DFT results

compound	space group	case	functional	remark	surface energy σ [J m⁻²]
Cd2HgSeTe2	P3m1	(11-20) surface, 9.0 Å film	PET-OMat-S+D3(BJ) (machine-learned potential)	-	0.3
tetragonal WRuO4	P-42_1m	(1 0 0)-oriented surface, 7.1 Å thick film	r²SCAN	doubtful: it includes the strain energy of another functional's geometry	1.5
hexagonal LaAu3	P6_3/mmc	(0001)-oriented surface, 7.1 Å thick film	vdW-DF-cx	doubtful: it includes the strain energy of another functional's geometry	1.4
FeNiTe2	P-3m1	(11-20) surface, 7.8 Å film	PBEsol	doubtful	0.7